Relaxed structures from a DFT study of Pt on Mg's site in MgO (Fm-3m)

They can include metastable forms, forms that only their symmetry keeps from distorting, and reference structures, such as a clean host or a free molecule. Many lattices were held, and may come from another functional. Learned potentials proposed many of the starting structures, and made any amorphous part.

A supercell with the defect (79 Mg, 80 O and 1 Pt atoms, charge +1, net moment 1 μB), relaxed in HSE06:
160
Lattice="4.2038 8.4076 -8.4076 8.4076 8.4076 4.2038 8.4076 -8.4076 4.2038" pbc="T T T"
Mg 4.202 6.282 -6.282
O 6.301 6.318 -6.317
Mg 6.358 8.408 -6.304
O 8.383 2.113 -4.205
Mg 10.456 2.104 -4.204
O 2.102 4.204 -4.204
Mg 4.202 4.204 -4.2
O 6.297 4.215 -4.208
Mg 8.399 4.209 -4.205
O 10.518 4.192 -4.204
O 4.202 6.319 -4.211
Mg 6.309 6.308 -4.204
O 8.408 6.305 -4.206
Mg 10.509 6.308 -4.203
O 6.297 8.408 -4.215
Mg 8.417 8.408 -4.202
O 10.514 8.408 -4.201
O 8.408 10.51 -4.206
Mg 10.509 10.507 -4.203
O 10.517 12.623 -4.204
Mg 6.306 0 -2.102
O 8.386 0 -2.094
Mg 10.456 0 -2.1
O 12.61 0 -2.145
O 2.099 2.092 -2.091
Mg 4.218 2.107 -2.103
O 6.306 2.109 -2.102
Mg 8.394 2.106 -2.101
O 10.513 2.092 -2.112
Mg 12.61 2.126 -2.078
O 14.709 2.09 -2.113
O 4.203 4.207 -2.102
Mg 6.306 4.21 -2.102
O 8.408 4.207 -2.102
Mg 10.505 4.205 -2.103
O 12.609 4.194 -2.113
Mg 14.715 4.202 -2.103
O 6.306 6.311 -2.102
Mg 8.409 6.304 -2.107
O 10.509 6.305 -2.102
Mg 12.609 6.308 -2.101
O 14.704 6.3 -2.105
Mg 16.799 6.303 -2.104
Mg 6.306 8.408 -2.102
O 8.407 8.407 -2.107
Mg 10.514 8.408 -2.106
O 12.607 8.407 -2.1
Mg 14.701 8.408 -2.11
O 16.79 8.407 -2.112
Mg 8.409 10.511 -2.107
O 10.509 10.511 -2.102
Mg 12.61 10.508 -2.101
O 14.704 10.515 -2.105
Mg 16.799 10.512 -2.104
Mg 10.505 12.61 -2.103
O 12.608 12.621 -2.113
Mg 14.715 12.613 -2.103
Mg 6.316 -2.112 0.002
O 8.412 -2.106 0
Mg 10.504 -2.102 0.001
Pt 0 0 0
O 2.26 0 0
Mg 4.276 0 0.003
O 6.32 0 0.005
Mg 8.403 0 0.004
O 10.517 0 -0.01
Mg 12.609 0 0.039
Mg 2.155 2.104 0
O 4.229 2.113 0.001
Mg 6.317 2.112 0.002
O 8.412 2.106 0
Mg 10.505 2.102 0.002
O 12.609 2.089 -0.007
Mg 14.716 2.099 0
Mg 4.213 4.209 0.001
O 6.314 4.215 0.004
Mg 8.409 4.204 -0.003
O 10.509 4.204 0
Mg 12.609 4.204 0.003
O 14.705 4.193 -0.004
Mg 16.806 4.199 -0.001
Mg 6.303 6.309 0
O 8.41 6.319 0.007
Mg 10.515 6.306 -0.002
O 12.607 6.301 0
Mg 14.702 6.295 -0.002
O 16.79 6.294 -0.001
Mg 18.864 6.303 0
Mg 8.41 8.408 -0.038
O 10.502 8.407 0.01
Mg 12.616 8.408 -0.004
O 14.699 8.408 -0.005
Mg 16.743 8.408 -0.003
O 18.759 8.408 0
Mg 10.515 10.509 -0.002
O 12.607 10.514 0
Mg 14.702 10.52 -0.002
O 4.204 -4.204 2.102
Mg 6.304 -4.206 2.103
O 8.411 -4.214 2.113
Mg 10.514 -4.203 2.103
Mg 4.22 -2.105 2.104
O 6.314 -2.108 2.105
Mg 8.409 -2.1 2.101
O 10.51 -2.103 2.102
Mg 12.61 -2.104 2.107
O 4.229 0 2.112
Mg 6.318 0 2.11
O 8.412 0 2.1
Mg 10.505 0 2.106
O 12.612 0 2.107
Mg 4.22 2.105 2.104
O 6.315 2.108 2.105
Mg 8.41 2.1 2.101
O 10.51 2.103 2.102
Mg 12.61 2.104 2.107
O 14.713 2.096 2.102
O 4.204 4.204 2.102
Mg 6.304 4.206 2.103
O 8.41 4.214 2.113
Mg 10.514 4.203 2.103
O 12.61 4.2 2.102
Mg 14.713 4.198 2.102
O 16.816 4.2 2.102
O 6.31 6.318 2.113
Mg 8.409 6.282 2.078
O 10.506 6.316 2.112
Mg 12.625 6.301 2.101
O 14.713 6.298 2.102
Mg 16.801 6.301 2.103
O 18.92 6.316 2.091
O 8.409 8.408 2.144
Mg 10.563 8.408 2.1
O 12.633 8.408 2.094
O 8.408 -6.349 4.204
Mg 8.408 -4.167 4.204
O 10.502 -4.215 4.204
O 8.408 -2.101 4.204
Mg 10.509 -2.1 4.203
O 12.611 -2.103 4.206
Mg 8.408 0 4.204
O 10.505 0 4.201
Mg 12.602 0 4.202
O 14.722 0 4.215
O 8.408 2.101 4.204
Mg 10.509 2.1 4.203
O 12.611 2.102 4.206
Mg 14.71 2.099 4.204
O 16.818 2.089 4.211
Mg 8.408 4.167 4.204
O 10.501 4.215 4.204
Mg 12.62 4.199 4.205
O 14.722 4.193 4.208
Mg 16.817 4.204 4.2
O 8.408 6.348 4.204
Mg 10.562 6.304 4.204
O 12.636 6.294 4.205
Mg 14.661 0 6.304
O 14.718 2.09 6.317
Mg 16.816 2.126 6.281
